First-principles data

[LAK on r2SCAN geometries] amorphous In-Zn oxide (In:Zn = 1:1), O atom (bonded to 3 In and 1 Zn; 3.06 Å from the defect) at an O vacancy holding one H (charge +1; as H on metal; the missing O was bonded to 2 In and 2 Zn; nearest metals Zn at 1.9 Å, In at 2.1 Å, Zn at 2.6 Å, In at 3.0 Å and In at 3.6 Å) (remark: such values missed their lab check; a learned potential made the glass): ¹⁷O quadrupole coupling constant (C_Q) = -1.67 MHz
[rev-vdW-DF2] decomposition of surface-bound SiCl4 to surface-bound SiCl3 and Cl on Si-terminated CoSi2(111) bearing an EtCp precoverage of 3.4 per nm², surface cell area 1.49 nm² (remark: the layer has a lower arrangement that the search missed; the barrier may be too low, as DFT didn't follow the whole path): TS Si···Cl distance (bond cleavage) = 2.56 Å, imaginary frequency of the transition state (magnitude, rigid slab) = 154 cm^-1, q_ads(TS), net Bader charge = -0.63 e, ZPE correction to the forward barrier = -0.05 eV